rhombohedral Fr2Cu2Br3Cl3 (space group R-3m, no. 166) was studied in DFT-PBEsol, where its cell volume per atom equals 26 Å³ per atom.
monoclinic InGeBi (space group Cm, no. 8) was studied in PET-OMat-S (machine-learned potential), where its incompressibility equals 35 GPa.
Within DFT-HSE06, BaSrCa2Se8 (space group P422) is found to have a computed energy gap of 1.5 eV.
Within DFT-PBEsol, Sr2AsI (space group R-3m) is found to have a θD^el of 202.7 K.
monoclinic FeCoC (space group P2/m, no. 10) (spin spiral with a rotation angle of 90°) was studied in DFT (LDA), where its net spin moment equals 0.0 μ_B/atom.
When ScCo2Ga (Fm-3m) is measured, the saturation moment per atom is 0.125 μB (at 4.2 or 5 K). Within DFT-HSE06, orthorhombic ScCo2Ga (space group Cmcm, no. 63) is found to have a net spin moment of 0.5 μ_B/atom.
Within sX-LDA, trigonal MgGeZnSe3 (space group P3m1, no. 156) is found to have a computed energy gap of 0.4 eV.
tetragonal Ta5Cr4 (space group I4/mmm, no. 139) (in the Ta5W4 lattice) was studied in OFR2, where its electronic density of states near the Fermi level (within about 0.2 eV) equals 1.052 states/eV per atom.
Within PBEsol+DMFT, monoclinic Co2Cu3Ni3 (space group Pm, no. 6) is found to have a max. long-lived d moment (PM state) of 1.269 Bohr magnetons, a maximum equal-time d-shell moment of 1.722 Bohr magnetons and a m*/m_band of 2.937.
orthorhombic Al2NAs (space group Pmma, no. 51) (in the Al2NP lattice) was studied in HSE06+D3, where its computed energy gap equals 0.8 eV.
tetragonal MgMnZn (space group P4/nmm, no. 129) was studied in PET-OMat-S (machine-learned potential) (remark: doubtful: it relaxed to a cell whose proportions differ from the given one's by over 8%), where its cell volume per atom equals 16 Å³ per atom.
monoclinic Ta2MoGe2Si4 (space group C2, no. 5) (external pressure of 6 GPa) was studied in DFT-r2SCAN, where its optical reflectivity at a wavelength of 589 nm equals 51.42 %, its index of refraction n for 589 nm light equals 5.040, its extinction coefficient at 589 nm equals 2.240, its index of refraction n for 193 nm light equals 2.323 and its extinction coefficient at 193 nm equals 3.421.
Within DFT-PBEsol, orthorhombic Pd3InSn3Bi (space group Pmm2, no. 25) (external pressure of 4.5 GPa) is found to have a cell volume per atom of 21 Å³ per atom.
NaLiTiTeO6 (space group R3) was studied in BEEF-vdW, where its strong optical absorption onset E_onset at 10 μm⁻¹ equals 3.305 eV, its optical reflectivity at a wavelength of 589 nm equals 13.85 %, its index of refraction n for 589 nm light equals 2.185, its extinction coefficient at 589 nm equals 0.000, its index of refraction n for 193 nm light equals 2.138 and its extinction coefficient at 193 nm equals 1.258.
tetragonal Y2PdCu3Ga4 (space group P-4m2, no. 115) was studied in DFT-PBEsol, where its lowest optical phonon frequency at Γ (imaginary shown as negative) equals 72.39 cm^-1.
orthorhombic dicyanogen (space group Pbca, no. 61) (external pressure of 0.5 GPa) was studied in r2SCAN+D3(BJ), where its cell volume per atom equals 15 Å³ per atom.
Within DFT-PBEsol, tetragonal TaTi2Mo3 (space group I4/mmm, no. 139) is found to have an electronic density of states near the Fermi level (within about 0.4 eV) of 1.294 states/eV per atom, a GH of 38.17 GPa, a Hill-averaged Young's modulus of 107.8 GPa, an elastic modulus C11 of 254.4 GPa, an elastic modulus C12 of 195.7 GPa and an elastic modulus C13 of 162.2 GPa.
C30H32N2O2 (space group P-1) (at 4 GPa) was studied in DD-RSH-CAM, where its computed smallest direct gap equals 2.049 eV.
KNbO3 (space group Amm2) was studied in DFT-PBEsol, where its electron effective mass m* equals 0.47 m_0.
Within DFT-HSE06, monoclinic MgZnBiSbN4 (space group Pc, no. 7) (+2% (001) biaxial strain, out-of-plane dimension fixed) is found to have a computed energy gap of 1.7 eV.
monoclinic yttrium arsenate (space group P21/c, no. 14) was studied in DFT-r2SCAN, where its formation energy equals -2.4 eV atom⁻¹.
monoclinic SnZnSeTe (space group Cc, no. 9) was studied in PET-OMAD-S (machine-learned potential), where its GH equals 15.52 GPa, its Hill-averaged Young's modulus equals 40.24 GPa, its ν (Hill average) equals 0.296, its longitudinal sound velocity vl (polycrystalline) equals 2.986 km s⁻¹, its transverse sound velocity vt of the polycrystalline aggregate equals 1.606 km s⁻¹ and its θD^el equals 178.0 K.
Within DD-r2SCANH+SOC, La3TiO4Cl5 (space group Pnma) (-1% biaxial strain in the (100) plane) is found to have a computed smallest direct gap of 5.949 eV.
tetragonal Ni5GaP (space group P4/mmm, no. 123) (+0.8% equibiaxial strain in (100)) was studied in DFT (LDA), where its electronic density of states near the Fermi level (within about 0.2 eV) equals 0.174 states/eV per atom, its E_strain equals 1.439 meV per atom and its mean in-plane stress (negative in compression) equals 2.584 GPa.